Calculated properties

Calculations on gaseous SeH(tBu) (name: (tert-butyl)hydridoselenium) with binary-encounter-Bethe (BEB) theory on G0W0 levels//ωB97X-D3(BJ) (remark: not checked against measurements) yield an electron-impact total ionization cross section (TICS) at 70 eV of 16.7 Å², an electron-impact total ionization cross section (TICS) at 100 eV of 15.9 Å², an electron-impact total ionization cross section (TICS) at 200 eV of 12.2 Å², an electron-impact total ionization cross section (TICS) at 500 eV of 6.96 Å² and an electron-impact total ionization cross section (TICS) at 1000 eV of 4.17 Å².

With r2SCAN with semicore states, we obtain for a Ga atom (bonded to 4 O at 1.86 to 1.88 Å) in amorphous InGaO_x (In/Ga = 1/5) (quenched sample no. 8, free of defects) (remark: such values missed their lab check; a learned potential made the glass) a ⁷¹Ga quadrupole coupling constant (C_Q) of 18.4 MHz.

Calculations on Al(CH3)F adsorbed on Al-terminated D023-ZrAl3(110) with rev-vdW-DF2 yield a d_min(Al–Zr), adsorbate Al to surface Zr of 2.81 Å, a shortest Al(adsorbate)–Al(surface) bond length of 2.85 Å, a d_min(F–Al), adsorbate F to surface Al of 1.88 Å, a d(Al–C) in the adsorbate of 1.96 Å, a d(C–H) in the adsorbate of 1.10 Å and a d(Al–F) in the adsorbate of 1.87 Å.

With r2SCAN-D4//ωB97X-D3(BJ), we obtain for the gas-phase ion-pair formation e⁻ + MoO2(NH2)(iPr-amd) → MoO(NH2)(iPr-amd)⁺ + O⁻ + e⁻ (iPr-amd: N,N'-diisopropylacetamidinato) (remark: not checked against measurements) a 0 K thermochemical threshold energy of 10.28 eV.

With RPBE, we obtain for Zn diffusion along the coincidence-site-lattice interface between Cu(111) and N-terminated WC-structured TaN(0001) (4:3 lattice match, 30° rotation, strains of -0.6% and -0.6% in TaN) (remark: the same calculation in r2SCAN missed its lab check; an idealized interface) a Q = E_f + E_m along [1̄01] (E_f = 0 if no defect must form) of 0.56 eV, a Q = E_f + E_m along [12̄1] (E_f = 0 if no defect must form) of 0.56 eV, an activation energy difference relative to bulk diffusion, along the easiest direction of -1.08 eV and an activation energy in the easiest direction minus the bulk value, plus the segregation energy of -1.14 eV.

Calculations on an In atom (with a share of the trapped electrons; neighbours O at 2.09, 2.16, 2.23 and 2.49 Å; nearest metal In at 2.75 Å; 3.03 Å from the defect) at interstitial H (charge -1; as a hydroxyl; nearest metals Zn at 2.3 Å, Zn at 2.4 Å, In at 3.0 Å, Ga at 3.0 Å and In at 3.0 Å) in amorphous InGaZnO4 (cooled at 270 K/ps) with DFT (r2SCAN) (remark: such values missed their lab check, which had only other elements; a learned potential made the glass; metals trap two of the electrons, and in HSE06 such forms are almost never as stable as charge +1) yield an indium-115 quadrupolar coupling C_Q of -275 MHz and a η (EFG) of 0.25.

With hybrid DFT (HSE06), we obtain for Cd on Sn's site in rutile SnO2 in P42/mnm (charge 0, spin 1, about D2h symmetry, nucleus: Sn with 6 O at 2.06 to 2.07 Å, 4.21 Å from the atom with the most spin, mean of 8 alike) a N↑ − N↓ in the atom's Voronoi cell of 0.000 electrons.

With dielectric-dependent range-separated hybrid r2SCAN, we obtain for I substitutional at the Se site of freestanding single-layer InSe (remark: such values missed their lab check) a trap level E_t − E_v (+1/−1) of 2.41 eV, a trap depth E_c − E_t (+1/−1) of 0.76 eV and a Fermi-level position of the +1/-1 charge-state transition, with the vacuum level as zero of -4.53 eV.

With PBEsol with a finer k-mesh on r2SCAN+rVV10 geometries, we obtain for a shorted FeCAP made of (001)-oriented Pca21 Hf₀.₅Zr₀.₅O₂ and W(110) electrodes (8 cation monolayers, chemically ordered alloy, epitaxially strained bcc W, ideal abrupt monodomain, nonpolar reference cubic fluorite, Ru substituted for the electrode metal in the plane next to the film at the top interface) (remark: not checked against measurements; an electrode reconstructed) a [E(P↑) − E(P↓)]/A of -0.59 J/m^2.

Calculations on a C atom (bonded to H and 2 C) of intact adsorbed acetylacetone (enol) on α-Al₂O₃(11̄02) after hydroxylation, with 4.1 OH/nm² in terminal and 4.1 OH/nm² in bridging positions (0.82 nm⁻² coverage) with r2SCAN on r2SCAN+rVV10 geometries (remark: at best metastable, as a reacted form is lower) yield a Q_Bader of C (ground state) of 0.12 e, a C Bader charge (core-hole state, incl. hole charge) of -1.25 e and an increase in the adsorbate's Bader electron population with the core hole (an overestimate of the charge transfer) of 0.12.

With transition-state theory on RPBE with PBEsol's prefactor, we obtain for an isolated Ag atom adsorbed at the B-type ledge of Zr(0001) (triangular microfacet geometry) (remark: the same calculation in r2SCAN+rVV10 missed its lab check on barriers; the program warned about an electronic state; the slab's magnetism may be an artefact) a hopping rate per path for step descent at 25 °C of 3000 s⁻¹, a hopping rate per path for step descent at 100 °C of 170000 s⁻¹, a hopping rate per path for step descent at 250 °C of 1.7e+07 s⁻¹ and a hopping rate per path for step descent at 400 °C of 2.1e+08 s⁻¹.

With optB88-vdW//rev-vdW-DF2, we obtain for the reaction W(C₆H₆)₂(g) + 6 H₂O(g) → W(s) + C₆H₆(g) + 6 CO(g) + 9 H₂(g) (remark: this method missed its lab check, putting depositions too far uphill) an electronic energy change of the reaction, ΔE of 6.91 eV, a Gibbs free energy of reaction at 200 °C and 1 bar partial pressure of each gas of -0.83 eV, a Gibbs free energy of reaction at 300 °C and 1 bar partial pressure of each gas of -2.04 eV and a Gibbs free energy of reaction at 400 °C and 1 bar partial pressure of each gas of -3.27 eV.

With hybrid DFT (HSE06), we obtain for Ge on Al's site next to Mg on Al's site in wurtzite AlN in P63mc (charge -1, spin 1/2, about C1 symmetry, nucleus: Ge with 4 N at 1.90 to 2.00 Å, part of the defect and with the most spin) (remark: this charge is never the stable one) a germanium-73 quadrupole coupling constant (QCC) of 42.9 MHz, a quadrupole asymmetry parameter of 0.28, a N↑ − N↓ in the atom's Voronoi cell of 0.279 electrons, a s-orbital spin population in the atom's PAW sphere of 0.136 electrons, a spin-up minus spin-down p occupation in the atom's PAW sphere of 0.047 electrons and a N_d↑ − N_d↓ in the atom's PAW sphere of 0.012 electrons.

With TASK, we obtain for a V_O–N pair near the orthorhombic Hf₀.₅Zr₀.₅O₂(100)/amorphous SiO₂ heterointerface (0.3 Å from interface 1, on the orthorhombic Hf₀.₅Zr₀.₅O₂ side) (remark: one site in one model; a metastable level in HSE06; the passivant doesn't stay bonded at the defect; includes a wider rearrangement of the stack; the same calculation in HSE06 missed its lab check) an E_t − E_V (+4/+3, o-Hf₀.₅Zr₀.₅O₂) of 0.68 eV.

Calculations on wurtzite Al0.67Sc0.33N with P on 2.08% of the anion sites (stress-free, one quasi-random Al32Sc16PN47 cell, uniform polarization reversal through the layered hexagonal structure) with r2SCAN+rVV10 (remark: this method missed its lab check; real films switch at far lower fields) yield a theoretical intrinsic coercivity from the steepest slope of the polarization-reversal path, forward of 14.5 MV/cm and an E_c (intrinsic, max. path slope, backward) of 14.0 MV/cm.

Calculations on In on Hf's site next to Nb on Hf's site in monoclinic HfO2 in P21/c (charge -1, spin 1/2, about C1 symmetry, nucleus: Hf with 7 O at 2.05 to 2.25 Å, 3.4 Å from the atom with the most spin) with hybrid DFT (HSE06) yield a N↑ − N↓ in the atom's Voronoi cell of 0.006 electrons and a N_d↑ − N_d↓ in the atom's PAW sphere of 0.006 electrons.